At the DFT-r2SCAN level, Ti2Ta3Al3 in Pmmm shows a C$_{abs}$/V of a small sphere in water (400–700 nm) of 13 μm²/μm³ and a C$_{abs}$/V of a small sphere in water (700–1350 nm) of 4.3 μm²/μm³.